When MoHf<sub>4</sub>Ge<sub>3</sub> (space group I4/mcm, No. 140) is calculated with r2SCAN meta-GGA, the field gradient Vzz (Hf) is -5.99 ×10²¹ V/m², the field gradient's asymmetry (Hf) is 0.35, the quadrupole coupling size (Hf) is 488 MHz, the highest NQR line (Hf) is 103 MHz, the field gradient Vzz (Mo) is -7.76 ×10²¹ V/m² and the field gradient's asymmetry (Mo) is 0.00. When La<sub>6</sub>P<sub>2</sub>OSe<sub>3</sub> (space group C2/m, No. 12) is calculated with r²SCAN+rVV10, the nearest neighbours (La–O) is 2.63 Å, the nearest neighbours (La–P) is 2.89 Å and the nearest neighbours (La–Se) is 3.02 Å. We ran r2SCAN meta-GGA on AuRh<sub>2</sub>La<sub>2</sub> (space group Cmmm, No. 65) and found that its bulk modulus is 79 GPa. When Fe(BF4)2 (space group C2/m) is calculated with HSE06 hybrid DFT, the theoretical least direct gap is 4.40 eV. When Ba<sub>2</sub>YbB<sub>2</sub>O<sub>6</sub>Cl (space group P2<sub>1</sub>/m, No. 11) is calculated with r2SCAN meta-GGA, the bulk modulus is 77 GPa. We ran r2SCAN meta-GGA on BeGdKF<sub>6</sub> (space group P2<sub>1</sub>/m, No. 11) and found that its other spins edge below the valence band top is 0.29 eV and its other spins edge above the conduction band bottom is 1.35 eV. We ran r2SCAN meta-GGA on ZnBa<sub>4</sub> (space group Pm-3m, No. 221) and found that its interband ε2 (0.5 eV) is 44, its interband ε2 (0.75 eV) is 32, its interband ε2 (1 eV) is 27, its interband ε2 (1.25 eV) is 18, its interband ε2 (1.5 eV) is 10 and its interband ε2 (2 eV) is 7.1. We ran r²SCAN+rVV10 on C<sub>8</sub>H<sub>14</sub>Cl<sub>2</sub>N<sub>2</sub>O<sub>2</sub>Pd (space group P-1, No. 2) and found that its mean Bader charge (N) is -1.23 e, its mean Bader charge (H) is 0.08 e, its mean Bader charge (Pd) is 0.75 e, its mean Bader charge (C) is 0.50 e, its mean Bader charge (O) is -1.12 e and its mean Bader charge (Cl) is -0.56 e.